Calculated properties

| Crystal | Symmetry | Case | Theory | Result |
|---|---|---|---|---|
| (100)-oriented Co4AgSb12 surface | No. 204 | slab: large | RPBE | ΔE_OH* (RPBE) 0.02 eV; ΔE_OOH* (RPBE) 3.40 eV; E_ads(OH) − E_ads(OOH) (RPBE) -3.38 eV |
| LaPtGa | No. 62 | - | r2SCAN+rVV10, with faces that a learned potential relaxed and DFT didn't | E_f (5 nm NP, from slabs relaxed by MLIP, not DFT) -0.893 eV/atom |